Calculations on the gas-phase reaction AsH2(NMe2) → AsH + HNMe2 with transition-state theory on r2SCAN-D4//PBE0-D3(BJ) (remark: not checked against measurements; the products need a change of spin) yield a base-10 logarithm of the high-pressure limiting rate constant (in s⁻¹) at 200 °C of -4.9, a base-10 logarithm of the high-pressure limiting rate constant (in s⁻¹) at 300 °C of -1.8 and a base-10 logarithm of the high-pressure limiting rate constant (in s⁻¹) at 400 °C of 0.5.

With r2SCAN + spin-orbit coupling, we obtain for γ''-NbNi3 in I4/mmm (r2SCAN structure) a (ρ₀λ)_a, constant mean free path of 11.9 ×10⁻¹⁶ Ω m², a ρλ along the c axis at constant λ of 17.9 ×10⁻¹⁶ Ω m² and a ρλ product (constant mean free path, from the direction-averaged conductivity) of 13.4 ×10⁻¹⁶ Ω m².

Calculations on a C atom (bonded to 3 H and Si; one of 3 alike) of intact adsorbed SiMe3(OMe) on clean NiAl(110) slab (surface coverage 1.08 nm⁻²) with PBEsol ΔSCF on r2SCAN+rVV10 geometries (remark: not checked against measurements; the hole is probably overscreened in this small cell) yield a core-level C 1s binding-energy shift (relative to C bonded to 3 H and Si in gaseous SiMe3(OMe), after adding the adsorbate-free surface's work function) of -0.35 eV.

Calculations on a neutral H atom interacting with a neutral Co atom in vacuum (most stable electronic state found within the spin-unrestricted approach) with scalar-relativistic r2SCAN yield an expectation value of the total spin-squared operator S² at r = 1.2 Å of 2.01.